{"formula": "α-Al2O3(0001), hydroxylated, 15.3 bridging OH groups/nm²", "case": "reaction Co(CO)3(NO) → Co(CO)2(NO)* + CO (neutral ligand's displacement), 1.37 nm² simulation cell", "xc": "rev-vdW-DF2//r2SCAN+rVV10", "remark": "not checked against measurements", "reactant adsorption energy (negative if bound) [eV]": -0.38, "energy of the separated products relative to the separated reactants [eV]": 0.56, "reaction energy at the most stable site found, from separated reactants to separated products [eV]": 0.52, "energy of reaction from isolated reactants to adsorbed products, before any product desorbs [eV]": 0.35, "E_des of the gaseous product [eV]": 0.21}
{"formula": "α-cristobalite SiO2(101) with 4.9 single silanols per nm²", "case": "reaction O-H* + CoCp(CO)2 → O-Co(CO)2* + CpH (first ligand exchange), 1.63 nm² cell", "xc": "HSE06-D3(BJ)//r2SCAN+rVV10", "remark": "not checked against measurements", "reactant adsorption energy (negative if bound) [eV]": -0.81, "energy of the separated products relative to the separated reactants [eV]": 0.96, "reaction energy at the most stable site found, from separated reactants to separated products [eV]": 0.52, "energy of reaction from isolated reactants to adsorbed products, before any product desorbs [eV]": 0.59, "E_des of the gaseous product [eV]": 0.37}